First-principles data

| compound | space group | functional | result |
|---|---|---|---|
| tetragonal Zn₄Ca | No. 139 | DFT-LDA | mean atomic volume 17.0 Å3/atom |
| tetragonal W₂V | No. 139 | DFT (PBEsol) | in-plane ρλ product 8.461 10⁻¹⁶ Ω m²; ρ × λ parallel to the c axis 8.873 10⁻¹⁶ Ω m² |